Computed values

r2SCAN meta-GGA run on O vacancy with added N near the amorphous HfO2/amorphous InGaZn4O7 interface, 2.7 Å into the amorphous InGaZn4O7 from interface 1 (remark: one site in one model; a metastable level in HSE06; the glass itself may hold the carrier; the same calculation in HSE06 missed its lab check) finished: +1/0 trap level above the valence band edge of amorphous InGaZn4O7 = 0.47 eV